DFT results

With rev-vdW-DF2, we obtain for MgNSe3 (R-3) a volume of 20.3 Å³ per atom. Calculations on MoRuIrO6 (P-3m1) (at 2 GPa) with HSE06 hybrid DFT yield a calculated band gap of 0.00 eV. With HSE06 hybrid DFT, we obtain for In5MnPt6 (Immm) a volume of 17.3 Å³ per atom. With DFT (PBEsol), we obtain for Nb3VPt8 (Immm) an energy of formation of -0.61 eV per atom.